DFT results

r2SCAN+rVV10 predicts that enol Hacac on the unpassivated copper (111) surface (coverage 1.14 × 10¹⁴ cm⁻², molecular state) has a shortest bond from adsorbate O to surface Cu of 2.27 angstrom, a maximum adsorption-induced O–H bond length change of -0.020 angstrom and a maximum adsorption-induced C–O bond length change of 0.017 angstrom.